Computed values

Within r²SCAN, Cu2BaSe2 (space group Pnma, orthorhombic) is found to have a shear modulus of elasticity of 31 GPa and a Young's modulus of 79 GPa.
The (111) surface of Al4NiMg (space group Pmma, orthorhombic) (no spin) was studied in r²SCAN, where its surface formation energy equals 1.18 J/m^2.
ZnBeSe2 (space group I-42d) was studied in HSE06, where its magnetic moment equals 0.00 Bohr magnetons per atom.
Within r²SCAN, Bi5O4F7 (space group Aea2) is found to have a ΔEf of -2.09 eV/atom.